rhombohedral CaPbS2 (R-3m), substitutional arsenic on the sulfur site (As_S), substituted fraction x = 1/14 | GGA-PBEsol | substitution energy E_sub 2.5 eV
2H-AlN, (10-10) face, d_slab = 5.4 Å | r²SCAN+D3(BJ) | EA 2.9 eV [experiment: AlN (wurtzite, P63mc): electron affinity 1.9 eV (298 K)]
tetragonal Hf2Ge (I4/mcm), neutral germanium vacancy (V_Ge), calculated in a cell of 24 atoms | GGA-PBE | average outward relaxation of the first-neighbor shell around the defect -0.023 Å | maximum host-atom displacement 0.050 Å
cubic Heusler Mn3Ge (Fm-3m) | GGA-PBEsol (remark: doubtful) | volume 11 Å^3/atom